{"compound": "aqueous conversion of [Ti(C6H11NO4)(OH)2] (distorted octahedral, singlet, ligand bound by 1 alcohol O, 1 alcohol OH, 1 amine N and 1 carboxyl O, protonated at coordinated alcohol O) to [Ti(C6H10NO4)(OH)(H2O)] (octahedral, singlet, ligand bound by 2 alcohol O, 1 amine N and 1 carboxyl O)", "system": "balanced by liquid water; ligand, in any protonation state: bicinate", "method": "r2SCAN-D4/SMD//B3LYP-D4 with no outer waters", "remark": "not checked against measurements", "standard free energy change ΔG° at 25 °C [kJ/mol]": 1.5}
{"compound": "interstitial F in amorphous In-Ga-Zn oxide (In:Ga:Zn = 4:1:1)", "system": "at a site where it rests at charge -1 as a fluoride ion, with F bonded to In at 2.20 Å, In at 2.26 Å, Fermi level at the conduction band minimum, against ½F2", "method": "hybrid DFT (HSE06)", "remark": "a learned potential made the glass; not checked against measurements; one site in one model; includes a lasting rearrangement of the glass", "formation energy in charge state -1 [eV]": -2.85}
{"compound": "N on O's site in amorphous InGaZnO4 of low density (4.75 g/cm³)", "system": "at an O site originally bonded to Ga at 1.83 Å, Ga at 1.85 Å, Zn at 1.90 Å, Fermi level at the conduction band minimum, against ½N2 and ½O2", "method": "DFT (r2SCAN)", "remark": "a learned potential made the glass; not checked against measurements, and a related check on crystals missed; one site in one model; in a larger cell the conduction band may take its electrons", "formation energy in charge state -1 [eV]": 4.55}
{"compound": "In-Ga-Zn oxide (amorphous, 10:1:1 metal atomic ratio)", "system": "In atom (bonded to 5 O; 2.91 Å from the defect) at interstitial H (charge +1; as a hydroxyl; nearest metals Zn at 2.2 Å, In at 2.5 Å, In at 2.6 Å, In at 2.7 Å and In at 2.9 Å)", "method": "HSE06 on r2SCAN geometries", "remark": "such values missed their lab check, which had only other elements; a learned potential made the glass", "¹¹⁵In NMR quadrupolar coupling parameter C_Q [MHz]": 210}
{"compound": "adsorbate-free Ru(0001) paired with hydroxylated monoclinic-phase ZrO2(-111) bearing 4.5 bridging OH per square nanometre", "system": "initial uptake of bis(cyclopentadienyl)ruthenium with no inhibitor, p_precursor = 10 Pa", "method": "transition-state theory on rev-vdW-DF2//r2SCAN+rVV10 (no better than guessing on published processes)", "remark": "this method missed its lab check on sticking probabilities; first steps on ideal surfaces, not a film's selectivity; this approach missed its lab check on selectivity; uptake on Ru(0001) may be too high; uptake on ZrO2 may be too high", "log10 of the uptake selectivity for Ru(0001) over ZrO2 (ratio of rates) at 150 °C": 19.0, "log10 of the uptake selectivity for Ru(0001) over ZrO2 (ratio of rates) at 250 °C": 16.2, "log10 of the uptake selectivity for Ru(0001) over ZrO2 (ratio of rates) at 350 °C": 14.3}
{"compound": "interstitial H at the asymmetric 52.2° grain boundary (3 -4 0)/(2 -11 10) (Σ75) in fcc Cu", "system": "site ranked 78 of 151 from the most stable by a learned potential, 1.04 solute atoms per nm²", "method": "DFT (r2SCAN)", "remark": "not checked against measurements", "segregation energy relative to the most stable bulk Cu site (negative = bound) [eV]": 0.03}
{"compound": "Ge-substituted Pca2₁ Hf0.5Zr0.5O2, 6.25% of cation sites", "system": "(111) layer biaxially strained by -2%, one Hf15Zr15Ge2O64 quasirandom cell, no configurational averaging", "method": "DFT-PBEsol", "remark": "not checked against measurements", "a [Å]": 5.228, "unit-cell parameter b [Å]": 4.976, "lattice parameter c [Å]": 5.012}
{"compound": "amorphous gallium zinc oxide with an atomic Ga:Zn ratio of 1:5", "system": "metal atom (of those within 4 Å) whose 1s level changes most at interstitial H (charge +1)", "method": "HSE06 ΔSCF on r2SCAN geometries", "remark": "not checked against measurements; a learned potential made the glass; without the cell's charged background, about 0.2 eV higher per unit of positive charge; some sites include a lasting rearrangement of the glass", "Zn 2p binding energy minus its mean value in the defect-free film (averaged over 6 Zn sites) [eV]": 0.18, "lower end of the range of Zn 2p binding-energy shifts ΔEb at 6 Zn sites (zero at the Zn mean of the film without defects) [eV]": -0.18, "highest Zn 2p core-level shift among 6 Zn sites, relative to the mean Zn 2p binding energy of the defect-free film [eV]": 0.68}
{"compound": "originally bare rutile-type TiO2(110) slab with 2.6 O nm⁻² removed and 2 Br added in place of each", "system": "reaction O(surface) + 2 HBr(g) → 2 Br(surface) + H2O(g), cell area 1.15 nm²", "method": "r2SCAN+rVV10", "remark": "not checked against measurements; a rebuilt layer, which a real surface needn't reach; sensitive to the slab's thickness", "integral reaction energy at this coverage, averaged from zero coverage [eV]": -1.07, "mean reaction energy between 1.7 nm⁻² and this coverage [eV]": -0.68}
{"compound": "In-Ga-Zn oxide (amorphous, 1:2:1 metal atomic ratio)", "system": "O atom (bonded to 2 In, 1 Ga and 1 Zn; to 1 In, 1 Ga and 1 Zn without the defect; 2.68 Å from the defect) at an O vacancy holding two H (charge 0; as two H on metals; the missing O was bonded to 3 In; nearest metals In at 2.1 Å, In at 2.1 Å, In at 2.1 Å, Ga at 3.2 Å and Zn at 3.7 Å)", "method": "HSE06 on r2SCAN geometries", "remark": "such values missed their lab check; a learned potential made the glass", "¹⁷O QCC (C_Q) [MHz]": 1.42}
{"compound": "SeOF2⁻ + O dissociation channel of isolated SeO2F2⁻", "method": "ωB97M-V//ωB97X-D3(BJ)", "remark": "not checked against measurements; unsure, as CCSD(T) disagrees", "E_diss at 0 K [eV]": 2.94}
{"compound": "sphalerite-type AlN with 4.17% Be occupancy of the cation sites and 4.17% O occupancy of the anion sites", "system": "stress-free, Al46Be2N46O2 SQS supercell, one configuration", "method": "r2SCAN+rVV10", "remark": "not checked against measurements", "energy above the wurtzite phase [meV per formula unit]": 48.1}
{"compound": "the gas-phase reaction MoOF3 → MoOF2 + F", "method": "a collision-limit estimate on ωB97M-V//PBE0-D3(BJ) with Lindemann falloff", "remark": "not checked against measurements", "common logarithm of an upper bound to k in s⁻¹ at 300 °C, N2 bath gas at 100 Pa": -24.5}
{"compound": "adsorbate-free W (110) facet", "system": "surface W atom (bonded to 10 W, and to O of the adsorbate; level with the adsorbate-free surface's top heavy atom) beside the adsorbed product of the step MoO2Cl2 → MoO2Cl* + Cl*, surface coverage 0.88 nm⁻²", "method": "r2SCAN ΔSCF on r2SCAN+rVV10 geometries", "remark": "its lab check passed, but had no case like this; the product may have lower forms", "W 4f7/2 core-electron binding energy (CEBE) from EF on a scale anchored to one measured line [eV]": 31.20, "W 4f7/2 relative binding energy (substrate line set to zero) [eV]": -0.20, "initial-state contribution to the W 4f7/2 core-level shift relative to the substrate peak [eV]": -0.08, "W 4f7/2 final-state shift vs. the substrate line [eV]": -0.12}
{"compound": "host Si-O bond close to the interface of an amorphous HfO2 film on amorphous SiO2", "system": "1.3 Å into the amorphous SiO2 from interface 1, total charge 0, reaction: Si-O + a free H atom → Si• + H-O", "method": "LC-ωPBE", "remark": "one path at one site in one model; the bonds that change differ from those named; an end point may not be fully relaxed; not checked against measurements", "energy of the initial state relative to the neutral site alone and a free H atom [eV]": 0.14}
{"compound": "isolated neutral K–Tc diatomic system", "system": "lowest state found, impact parameter b = 0, vs. Ecm", "method": "scalar-relativistic MP2", "remark": "not checked against measurements", "minimum internuclear distance at a collision energy of 3000 eV [Å]": 0.3885}
{"compound": "hydroxylated m-ZrO2(-111), bridging OH coverage 4.5 nm⁻²", "system": "tetrakis(dimethylamido)hafnium adsorbed on a full inhibitor layer of bis(dimethylamino)dimethylsilane (bound by SiMe2(NMe2)2 + H* → SiC4H12N* + C2H7N; 2.3 per nm²), supercell area of 1.33 nm²", "method": "HSE06-D3(BJ)//r2SCAN+rVV10", "remark": "not checked against measurements; the reference layer relaxed to a lower form", "ΔE_ads for the molecularly adsorbed state (negative = stable) [eV]": -0.64}
{"compound": "a single Cu adatom on two layers of pseudomorphic Pt on Ru(0001)", "method": "r2SCAN+rVV10", "remark": "this method missed its lab check on metal adatoms; the added element's arrangement is assumed", "energy change on adsorbing an isolated atom on the surface (negative if bound) [eV]": -3.615}
{"compound": "m-HfO2", "system": "nitrogen–nitrogen complex (N_O–N_O), charge +2, spin 1, on the O site with 3 Hf at a mean 2.08 Å and the O site with 3 Hf at a mean 2.08 Å, about C1 symmetry, nucleus: Hf with 6 O at 2.03 to 2.27 Å and 1 N at 2.33 Å, 3.11 Å from the atom with the most spin, mean of 2 alike", "method": "hybrid DFT (HSE06)", "remark": "the isotropic part lacks core polarization", "isotropic hyperfine coupling constant of ¹⁷⁷Hf [MHz]": 33.6, "¹⁷⁷Hf anisotropic hyperfine parameter b (A∥ = a + 2b) [MHz]": 3.15}
{"compound": "outward diffusion of H at the Si-terminated tetragonal MoSi2(112) surface", "system": "1.2 H atoms/nm², from its most stable site 2.15 to 4.3 Å deep to that up to 2.15 Å deep", "method": "RPBE on rescaled rev-vdW-DF2 geometries", "remark": "not checked against measurements", "effective barrier for the overall process, ZPE not included [eV]": 0.07}
{"compound": "gaseous SiH3I⁺", "system": "doublet, cation of: iodosilane", "method": "ωB97X-D3(BJ)", "zero-point vibrational energy (ZPVE) [eV]": 0.674, "harmonic frequency of the softest vibrational mode [1/cm]": 278, "max. harmonic vib. freq. [1/cm]": 2349}
{"compound": "Bi2Rb", "space_group": "Fd-3m, cubic", "system": "after r2SCAN structural relaxation", "method": "PBEsol + Boltzmann transport with a constant relaxation time", "remark": "the same calculation in r2SCAN missed its lab check on Hall coefficients for a constant mean free path; without dispersion, so weakly bound layers or chains may lie too far apart", "ordinary low-field Hall coefficient RH at 295 K (negative for electrons) [×10⁻¹⁰ m³/C]": -0.420}
{"compound": "electron-attachment-induced fragmentation of vapor-phase FeH2(CO)2 into FeH(CO)2⁻ and neutral H", "method": "CCSD(T)//ωB97X-D3(BJ)", "remark": "not checked against measurements; some of this molecule's thresholds have a large triples correction", "thermochemical threshold Eth(0 K) [eV]": 0.78}
{"compound": "polar orthorhombic (Pca21) ZrO2 with B on 12.5% of the cation sites and compensating vacancies on 3.12% of the O sites", "system": "stress-free, one quasi-random Zr28B4O62 cell", "method": "DFT-PBEsol", "remark": "not checked against measurements; the polar phase is strongly distorted", "VRH bulk modulus [GPa]": 163, "G_VRH [GPa]": 72}
{"compound": "α-cristobalite SiO2(101) with 4.9 NH2 per nm²", "system": "etch step (*O)3Si(NH2) + HF(g) + NH3(g) → (*O)2SiF(NH2) + *OH + NH3(g) (HF breaking the Si-O back bond, with NH3 as the proton's relay), in-plane cell area of 1.63 nm²", "method": "rev-vdW-DF2//r2SCAN+rVV10", "remark": "not checked against measurements; the surface is metastable, as it has a lower form", "coadsorption energy E_coads of both reactant molecules (negative = bound) [eV]": -1.24, "energy of reaction for infinitely separated reactants and products [eV]": 0.15, "reaction energy from separated reactants to separated products at the most favorable site found [eV]": -0.47, "ΔE (separated reactants → adsorbed products) [eV]": -0.23}
{"compound": "beta-Si3N4", "space_group": "P63/m, hexagonal", "system": "interstitial aluminum, charge state +3, free-carrier scattering neglected, directionally averaged", "method": "PBEsol (partly with r2SCAN force constants) + T-matrix and Boltzmann transport", "remark": "the same calculation in r2SCAN missed its lab check on dopants that give free carriers; the defect's scattering is probably a little low; this method makes the pure crystal's conductivity far too high; a defect's relative effect may be much too large", "critical defect concentration for a 10% drop in κL at 300 K [cm^-3]": 9.6e+18, "critical defect concentration for a 50% drop in κL at 300 K [cm^-3]": 1.5e+20}
{"compound": "Rh", "space_group": "Fm-3m", "system": "Rh vacancy", "method": "DFT (r2SCAN)", "remark": "this method missed its lab check on diffusion in compounds, but not in pure metals", "migration barrier Em [eV]": 1.90, "activation energy of diffusion, formation plus migration [eV]": 3.70}
{"compound": "interstitial Sn in amorphous Ta50C25N25", "system": "largest interstitial voids as initial sites, relaxed, arithmetic mean over sites", "method": "DFT (r2SCAN)", "remark": "a learned potential made the glass", "Bader charge of Sn at the transition state of the easiest hop [e]": -0.08, "atoms-in-molecules (AIM) volume of Sn at the saddle of the easiest diffusion jump [Å^3]": 21.6, "magnetic moment of Sn at the saddle point of the lowest-barrier hop [Bohr magnetons]": 0.0, "distance from Sn to its nearest atom at the easiest hop's saddle [Å]": 2.38}
{"compound": "stepped Ta(110) surface with a single Rh adatom at a close-packed step", "method": "DFT-PBEsol", "nearest-neighbor Ta distance at the step foot [Å]": 2.43, "qB at the foot of the step [e]": -1.00, "unsigned Hirshfeld atomic spin moment at the foot of the step [Bohr magnetons]": 0.00}
{"compound": "Ta2N", "space_group": "P-31m, trigonal", "system": "ruthenium substituting for nitrogen, energetically preferred inequivalent site, rich-limit μ set by the bulk elements or by vacancies forming spontaneously, secondary compounds excluded", "method": "DFT (r2SCAN)", "remark": "not checked against measurements", "Ru impurity formation energy in the Ta-rich limit, referenced to bulk Ru [eV]": 4.34, "Ru impurity formation energy in the N-rich limit, referenced to bulk Ru [eV]": 7.42}
{"compound": "Ca- and W-codoped o-ZrO2 (Pca2₁), Ca at 6.25% and W at 6.25% of the cation sublattice", "system": "stress-free, Zr28Ca2W2O64 SQS supercell, one configuration", "method": "DFT-PBEsol", "average clamped static dielectric constant": 27.9, "static k value along the long a-axis at fixed strain": 23.6, "εb at fixed strain (static)": 30.6, "static dielectric constant parallel to the polarization axis c at constant strain": 29.5}
{"compound": "reaction Al(CH3CH(CH2)CH3)* → Al* + CH3CH(CH2)CH3* on Al-terminated γ-TiAl(110)", "method": "harmonic transition-state theory on optB88-vdW//rev-vdW-DF2", "remark": "the same calculation in rev-vdW-DF2 missed its lab check on barriers", "log₁₀ of the forward rate constant kf (s⁻¹) at 200 °C": -0.2, "log₁₀ of the forward rate constant kf (s⁻¹) at 300 °C": 2.1, "log₁₀ of the forward rate constant kf (s⁻¹) at 400 °C": 3.7, "log₁₀(k_−1/s⁻¹), reverse step, per site with θ = 1 for each reacting adsorbate, T = 300 °C": 10.9}